Simulation summary

Crystal & Space group & System & Method & Lowest optical-branch frequency at the BZ center (negative for an imaginary mode) [cm-1] \\
\hline
trigonal MgP$_{2}$O$_{6}$ & P-31m & - & DFT-r2SCAN & 288.4 \\
tetragonal VNbO$_{5}$ & P4/nmm & - & r2SCAN+D3(BJ) & -39.31 \\
rhombohedral AgAlS$_{2}$ & R-3m & -3.6% [1-100] uniaxial strain & DFT-PBEsol & 63.08 \\
cubic HfNbCr$_{4}$ & F-43m & ε$_{biax}$ = +1.5% in the (110) plane & DFT-r2SCAN & 169.1 \\